DFT (r2SCAN) predicts that tellurohauchecornite (BiNi9S8Te) has a mass density of 6.50 g cm⁻³, an E_hull (compound itself excluded from the hull) of 42 meV atom⁻¹, an E_coh per atom of 4.09 eV/atom and a N(EF) of 0.48 per eV per atom. As measured, BiNi9S8Te (tellurohauchecornite, P4/mmm) has a density of 6.5 g/cm³. DFT (r2SCAN) predicts that GaGe2Y2 (P4/mbm, No. 127) has a mass density of 5.99 g cm⁻³, an E_coh per atom of 4.56 eV/atom and a N(EF) of 0.411 per eV per atom. r2SCAN+rVV10 predicts that AgRbSe (P6_3/mmc, No. 194) has a mass density of 5.23 g cm⁻³, an E_hull (compound itself excluded from the hull) of -21 meV atom⁻¹ and an E_coh per atom of 3.03 eV/atom. DFT (r2SCAN) gives PtH (F-43m) a mass density of 16.76 g cm⁻³, an E_hull (compound itself excluded from the hull) of 133 meV atom⁻¹ and a N(EF) of 0.23 per eV per atom. r2SCAN+U gives BrF5Mo2 (I4_1md, No. 109) a mass density of 3.34 g cm⁻³ and an E_hull (compound itself excluded from the hull) of 52 meV atom⁻¹. r2SCAN+rVV10 predicts that SO3 (P31) has a mass density of 2.59 g cm⁻³, an E_hull (compound itself excluded from the hull) of 24 meV atom⁻¹ and an E_coh per atom of 4.05 eV/atom. When SO3 (phase not stated) is measured, the density is 2.29 g/cm³ (298 K) and the cohesive energy is 1480.8 kJ/mol (enthalpy of atomisation at 298.15 K). r2SCAN+rVV10 predicts that InLiMg2S4 (Pmn2_1, No. 31) has a mass density of 2.75 g cm⁻³, an E_hull (compound itself excluded from the hull) of 27 meV atom⁻¹ and an E_coh per atom of 3.91 eV/atom. r2SCAN+rVV10 gives BiMnO5V (P-1, No. 2) a mass density of 6.02 g cm⁻³, an E_hull (compound itself excluded from the hull) of 5 meV atom⁻¹ and an E_coh per atom of 5.29 eV/atom. DFT (r2SCAN) gives UGe2 (Cmcm) (no spin) a mass density of 10.49 g cm⁻³, an E_coh per atom of 4.52 eV/atom and a N(EF) of 1.791 per eV per atom. r2SCAN+rVV10 predicts that Cs2AgNbSe4 (Fddd) has a mass density of 4.75 g cm⁻³, an E_hull (compound itself excluded from the hull) of 13 meV atom⁻¹ and an E_coh per atom of 3.90 eV/atom. DFT (r2SCAN) gives CaTiF5 (C2/c) a mass density of 2.91 g cm⁻³, an E_hull (compound itself excluded from the hull) of 2 meV atom⁻¹ and an E_coh per atom of 5.50 eV/atom. r2SCAN+rVV10 gives KHSO4·H2O (P1) a mass density of 2.22 g cm⁻³, an E_hull (compound itself excluded from the hull) of 34 meV atom⁻¹ and an E_coh per atom of 4.00 eV/atom. DFT (r2SCAN) predicts that Li8O9Sb2 (C2/m, No. 12) has a mass density of 4.07 g cm⁻³, an E_hull (compound itself excluded from the hull) of 23 meV atom⁻¹ and an E_coh per atom of 4.29 eV/atom. r2SCAN+rVV10 gives BaSbO2(OH)3 (P-1) a mass density of 5.19 g cm⁻³ and an E_coh per atom of 4.41 eV/atom. r2SCAN+rVV10 predicts that CsO3P (P2_12_12_1, No. 19) has a mass density of 3.90 g cm⁻³, an E_hull (compound itself excluded from the hull) of -89 meV atom⁻¹ and an E_coh per atom of 5.07 eV/atom. DFT-PBE gives B2O3 (I2_13, No. 199) (without spin polarization) a mass density of 1.40 g cm⁻³ and an E_coh per atom of 6.74 eV/atom. Experiment gives B2O3 (amorphous) a density of 1.81 g/cm³ (quenched glass). Experiment gives B2O3 (phase not stated) a cohesive energy of 6.5206 eV per atom (298 K, enthalpy of atomisation at 298.15 K). r2SCAN+U+rVV10 predicts that Rb2NiFeCl6 (P4/mmm) has a mass density of 3.53 g cm⁻³ and an E_hull (compound itself excluded from the hull) of 29 meV atom⁻¹. r2SCAN+U gives Fe2GeO4 (Fd-3m) a mass density of 5.49 g cm⁻³ and an E_hull (compound itself excluded from the hull) of -41 meV atom⁻¹. In the lab, Fe2GeO4 (Fd-3m) shows a density of 5.51 g/cm³ (spinel, X-ray density, natural brunogeierite). DFT (r2SCAN) predicts that B3Ni7 (P6_3mc, No. 186) has a mass density of 8.23 g cm⁻³, an E_hull (compound itself excluded from the hull) of 15 meV atom⁻¹, an E_coh per atom of 5.37 eV/atom and a N(EF) of 0.48 per eV per atom. r2SCAN+rVV10 predicts that HfNbSCl7 (C2) has a mass density of 3.28 g cm⁻³, an E_hull (compound itself excluded from the hull) of 47 meV atom⁻¹ and an E_coh per atom of 4.34 eV/atom. DFT (r2SCAN) gives NU (P6_3/mmc, No. 194) (without spin polarization) a mass density of 14.58 g cm⁻³, an E_coh per atom of 6.14 eV/atom and a N(EF) of 1.116 per eV per atom. Experimentally, NU (Fm-3m) has a cohesive energy of 1286 kJ/mol (heats of formation). Experimentally, NU (cubic, Fm-3m) has a density of 14.32 g/cm³ (theoretical density). DFT (r2SCAN) gives CaGeF6 (Pna21) a mass density of 3.35 g cm⁻³ and an E_hull (compound itself excluded from the hull) of 20 meV atom⁻¹. r2SCAN+rVV10 predicts that NaSbBr6 (R-3) has a mass density of 4.22 g cm⁻³, an E_hull (compound itself excluded from the hull) of 36 meV atom⁻¹ and an E_coh per atom of 2.37 eV/atom. DFT (r2SCAN) gives PbS2W (P6_3/mmc, No. 194) a mass density of 8.09 g cm⁻³, an E_hull (compound itself excluded from the hull) of 118 meV atom⁻¹, an E_coh per atom of 4.74 eV/atom and a N(EF) of 0.20 per eV per atom. DFT (r2SCAN) gives AgZnPS4 (Pna21) a mass density of 3.77 g cm⁻³, an E_hull (compound itself excluded from the hull) of -11 meV atom⁻¹ and an E_coh per atom of 3.26 eV/atom. When AgZnPS4 (Pna21) is measured, the density is 3.829 g/cm³ (orthorhombic, calculated from X-ray cell). r2SCAN+rVV10 predicts that Tl2PdBr6 (Fm-3m) has a mass density of 6.30 g cm⁻³, an E_hull (compound itself excluded from the hull) of -40 meV atom⁻¹ and an E_coh per atom of 2.64 eV/atom. r2SCAN+rVV10 predicts that GePtTh (P6_3/mmc, No. 194) (without spin polarization) has a mass density of 12.80 g cm⁻³, an E_coh per atom of 6.72 eV/atom and a N(EF) of 0.40 per eV per atom. DFT (r2SCAN) gives AuLaPdSn2 (P4/nmm, No. 129) a mass density of 9.63 g cm⁻³, an E_hull (compound itself excluded from the hull) of -19 meV atom⁻¹, an E_coh per atom of 4.39 eV/atom and a N(EF) of 0.37 per eV per atom. r2SCAN+rVV10 predicts that Cl6Cs2FeMn (Amm2, No. 38) has a mass density of 3.74 g cm⁻³, an E_hull (compound itself excluded from the hull) of 2 meV atom⁻¹ and an E_coh per atom of 3.65 eV/atom. r2SCAN+rVV10 gives PdSe5Si2 (Cm, No. 8) a mass density of 4.57 g cm⁻³, an E_hull (compound itself excluded from the hull) of 15 meV atom⁻¹ and an E_coh per atom of 3.90 eV/atom. DFT (r2SCAN) gives Zr6FeTe2 (P-62m) a mass density of 7.42 g cm⁻³, an E_hull (compound itself excluded from the hull) of -7 meV atom⁻¹, an E_coh per atom of 5.36 eV/atom and a N(EF) of 0.58 per eV per atom. r2SCAN+rVV10 gives Cl10K3Tl7 (Cm, No. 8) a mass density of 4.57 g cm⁻³, an E_hull (compound itself excluded from the hull) of 75 meV atom⁻¹ and an E_coh per atom of 3.08 eV/atom.